[r2SCAN+U] Mn3Fe(PO4)4 (space group Cm): formation energy per atom = -2.29 eV/atom
[DFT-r2SCAN] gamma-CaSO₄ (space group P6₄22): mn* parallel to the (001) plane = 0.67 m₀, electron effective mass along the c axis = 0.65 m₀
[DFT-HSE06] Bi₃InTe₄ (space group Pm): computed Eg (with SOC) = 0.00 eV
[DFT-r2SCAN] TlAgZrF₆ (space group P312): magnitude of e²qQ/h at the Zr site = 10.8 MHz, highest-frequency Zr NQR line = 3.23 MHz, zz component of the F electric-field-gradient tensor in its principal axis system = -2.41 ×10²¹ V/m², fluorine electric field gradient (EFG) asymmetry parameter = 0.59
[DFT-r2SCAN] Mg4NiPt5 (space group P4/mmm): interband contribution to ε2 at 3 eV = 12, interband contribution to ε2 at 5 eV = 5.3
[DFT-r2SCAN] Na₂Ba₆Cr₂Ru₂O₁₇ (space group P6₃/mmc): O 2p PDOS per atom integrated over occupied states = 5.0, occupied O 2p band centre relative to the VBM = -3.92 eV
[DFT-r2SCAN] FeNiSb₄ (space group P2/m): Fe-3d N(EF) per eV per Fe atom = 0.45, Ni-3d N(EF) per eV per Ni atom = 0.18, Sb-5s N(EF) per eV per Sb atom = 0.021, Sb-5p N(EF) per eV per Sb atom = 0.16
[r2SCAN shifted to the HSE06 gap] Ca3Rh2Ge3O12 (space group Ia-3d): energy at which direct absorption first reaches 10 per micrometre = 4.02 eV, α_dir(589 nm) = 0.00 per μm, theoretical maximum power conversion efficiency of a 0.5 μm thick solar cell from direct absorption = 0.2 %